Calculated properties

r2SCAN+U run on FrFe2Cl7 (P21/m) finished: magnetic moment per atom = 0.0 μB/atom
r²SCAN run on monoclinic CuF2 (P21/c) finished: magnetic moment per atom = 0.0 μB/atom